DFT results

## dimer-reconstructed Si(100)-(2×1) surface with each dimer atom capped by one Cl, etch step (*Ge)2(*GeCl)SiCl + HCl(g) → (*Ge)2SiCl2 + *GeHCl (HCl breaking the Si-Ge dimer bond; Ge in place of three of the site's Si neighbours), cell area 1.18 nm²
r2SCAN+rVV10 results
r(Si-Cl) at the TS, bond formed: 3.07 angstrom
r(Ge-H) at the TS, bond formed: 1.83 angstrom
r(Cl-H) at the TS, bond broken: 1.84 angstrom
r(Si-Ge) at the TS, bond broken: 2.99 angstrom
lower bound on the barrier's imaginary frequency along the reaction coordinate at the transition state: 677 cm-1